Computed values

WC (P-6m2), interstitial Ar, another low site, Ar takes a site of C and pushes that atom out, Ar next to 6 W and 8 C, host C displaced off the lattice sites, 0.17 Å from the nearest ideal C site by DFT (r2SCAN) (remark: not checked against measurements; the small cell strains the interstitial, raising its energy) → energy relative to the most stable r2SCAN site (Ar with 6 W and 9 C neighbors, host C displaced off the lattice sites) excluding zero-point energy 0.13 eV
TaSi2 (P6222), O_i, another low-energy site, O with 2 Si and 2 Ta neighbors, 1.40 Å from the nearest ideal Si lattice position by DFT (r2SCAN) (remark: not checked against measurements) → ΔE without ZPE vs. the lowest-energy r2SCAN site (O next to 2 Si) 0.14 eV
IrSi (Pnma), interstitial Br, another low site, Br takes a site of Si and pushes that atom out, Br next to 6 Ir and 2 Si, host Si displaced off the lattice sites, 0.14 Å from the nearest ideal Si site by DFT (r2SCAN) (remark: not checked against measurements; the lowest interstitial has a host atom off its site, which may take a high barrier to reach; the small cell strains the interstitial, raising its energy) → energy relative to the most stable r2SCAN site (Br with 6 Ir and 3 Si neighbors, host Si displaced off the lattice sites) excluding zero-point energy 0.03 eV
HfN (Fm-3m), C_i, metastable kick-out configuration, C on an N site with that N pushed out, coordinated by 1 N, N relaxed off-lattice, 0.01 Å from nearest ideal N site by DFT (r2SCAN) (remark: not checked against measurements) → energy relative to the most stable r2SCAN site (C with 6 Hf and 1 N neighbors, host N displaced off the lattice sites) excluding zero-point energy 0.07 eV